According to r2SCAN meta-GGA, a BiTlTi₆(211) slab (space group Pm3̄) has a surface energy σ of 1.56 J m⁻².